formula  space group  system  theory  longitudinal modulus, as AMSET was given it [GPa]
Ba2YAg5S6  C2/m  -  strained cells' stresses (r2SCAN)  89
sulvanite-type Cu3VTe4  No. 215  temperature: 600, bands: hse06, carriers: electrons, doping: 19  strained cells' stresses (r2SCAN+rVV10)  67
ZnCo2Se4  No. 227  temperature: 600, bands: hse06, carriers: electrons, doping: 19  strained cells' stresses (r2SCAN+rVV10)  166
Ca4SbBr5  No. 141  temperature: 300, bands: hse06, carriers: holes, doping: 19  strained cells' stresses (r2SCAN+rVV10)  46